Computed values

PET-OMat-S (machine-learned potential) predicts that Te_Sb^{0} in La6Sb2AsTe3 (P-1, No. 2) (36-atom cell, from the pure elements) has a formation enthalpy of -0.54 eV.
PBEsol predicts that B_i^{0} in Mg3RhAl3Si2 (P31m, No. 157) (54-atom cell, from the pure elements) has a formation enthalpy of 0.82 eV.